Formula; Case; Theory; Remark; ¹¹⁵In nuclear quadrupole coupling constant (C_Q) [MHz]; Asymmetry ηQ of the quadrupole coupling tensor
reduced-density amorphous InGaZnO₄ (ρ = 5.53 g cm⁻³); "In atom (neighbours O at 2.14, 2.14, 2.19, 2.31 and 2.38 Å; H at 1.81 Å; nearest metal Zn at 3.17 Å; 1.81 Å from the defect) at interstitial H (charge -1; as H on metal; nearest metals In at 1.8 Å, In at 2.0 Å, In at 3.3 Å, Zn at 3.4 Å and Ga at 3.4 Å)"; r²SCAN; "such values missed their lab check, which had only other elements; a learned potential made the glass; usually not the lowest form at this charge"; -154; 0.30